DFT results

| Compound | Symmetry | Theory | Result |
|---|---|---|---|
| Ca₅Pt₃ | I4/mcm, no. 140 | r2SCAN meta-GGA | 5d orbital population per Pt atom (occupied states) 9.5; Pt 5d-band center vs. EF (occupied states) -2.93 eV |
| Mn₂PtZn | F-43m, no. 216 | r2SCAN meta-GGA | reflectance dip wavelength 450 nm; dip reflectivity R_dip 40 % |
| O₁₂P₃Sn₄ | P6₃, no. 173 | r2SCAN meta-GGA | VBM offset between the two spin channels 0.09 eV; energy separation between the spin-up and spin-down conduction band minima 3.10 eV |
| FeMnO₆Si₂ | C2/c, no. 15 | r2SCAN+U | 3d orbital population per Mn atom (occupied states) 5.2; mean energy of the filled manganese 3d states measured from the valence band edge -2.26 eV; 3d orbital population per Fe atom (occupied states) 6.2; mean energy of the filled iron 3d states measured from the valence band edge -3.21 eV; 3p orbital population per Si atom (occupied states) 0.9; mean energy of the filled silicon 3p states measured from the valence band edge -6.09 eV |
| BFe₂O₄ | Pmc2₁, no. 26 | r2SCAN+U | maximum spin moment within an atomic sphere 3.90 Bohr magnetons; avg. spin splitting (VBM − 1 eV to VBM) 0.001 eV; splitting between spin-up and spin-down bands averaged over the bottom 1 eV of empty states 0.00 eV; altermagnetic stabilisation energy, min E_other − min EAM 0.5 meV per magnetic atom |
| Ag₂Br₆KY | R3, no. 146 | r2SCAN+rVV10 | in-plane (ab) electron effective mass 0.39 m0; effective electron mass in the c direction 0.38 m0 |
| AlCaO₆ScSi | P2₁/c, no. 14 | r2SCAN with spin–orbit coupling | bandgap (r2SCAN, SOC included) 5.56 eV |
| Co₃Mn₃O₁₆Ti₂ | Cm, no. 8 | r2SCAN+U | elastic constant C46 1.2 GPa |